- W2Ni15GaSb2 (space group R-3m): DFT-r2SCAN enthalpy of formation -0.05 eV per atom
- Ti12Tl5C8 (space group P-6m2, hexagonal): DFT-r2SCAN enthalpy of formation -0.76 eV per atom
- Sn3O2Br2 (space group P2_1/m, monoclinic): r2SCAN+rVV10 enthalpy of formation -1.12 eV per atom
- Ni3Si2 (space group Cmcm, orthorhombic): DFT-r2SCAN enthalpy of formation -0.50 eV per atom [experiment: Ni3Si2 (Cmc21): formation enthalpy = -55.5 kcal/mol (298 K)]
- La16OTe31 (space group Cm): DFT-r2SCAN enthalpy of formation -1.65 eV per atom
- Al2Te2Se (space group C222_1, orthorhombic): r2SCAN+rVV10 enthalpy of formation -0.66 eV per atom
- TiRe2C2 (space group R-3m, rhombohedral): DFT-r2SCAN enthalpy of formation -0.28 eV per atom
- Co4Mn9O26 (space group C2/c, monoclinic): r2SCAN+U+rVV10 enthalpy of formation -1.46 eV per atom
- NiPt5GaAl (space group P4/mmm, tetragonal): DFT-r2SCAN enthalpy of formation -0.59 eV per atom
- Lu2O2Te (space group Pnma, orthorhombic): DFT-r2SCAN enthalpy of formation -3.17 eV per atom
- LaCo4B (space group P6/mmm, hexagonal): DFT-r2SCAN enthalpy of formation -0.10 eV per atom
- Sn (space group P6_222, hexagonal): r2SCAN+rVV10 enthalpy of formation 0.27 eV per atom [experiment: Sn (grey, Fd-3m): formation enthalpy = -2.1 kJ/mol, or -0.0218 eV/atom (relative to white Sn)]
- Cd2Al4S7 (space group Cmm2, orthorhombic): r2SCAN+rVV10 enthalpy of formation -1.07 eV per atom
- ScV4C4 (space group I4/m, tetragonal): DFT-r2SCAN enthalpy of formation -0.58 eV per atom
- Ru3BiSb5 (space group Pmn2_1, orthorhombic): r2SCAN+rVV10 enthalpy of formation -0.23 eV per atom
- WIr8Tl (space group I4/mmm, tetragonal): DFT-r2SCAN enthalpy of formation -0.04 eV per atom